First-principles data

| Formula | Case | Functional | Remark | E_B(Cu 2p3/2) (E_F = 0, calibrated to one experimental line) [eV] | XPS chemical shift of Cu 2p3/2 from the substrate component [eV] |
|---|---|---|---|---|---|
| adsorbate-free Cu(111) | surface Cu atom (bonded to H and 9 Cu; level with the adsorbate-free surface's top heavy atom; one of 3 alike) beside the adsorbed product of the step EtSH → SEt* + H* (EtSH dissociates at a bond to H), adsorbed at a surface density of 1.14 × 10¹⁴ per cm² | RPBE ΔSCF on r2SCAN+rVV10 geometries | its lab check passed, but had no case like this; the product may have lower forms | 932.71 | -0.10 |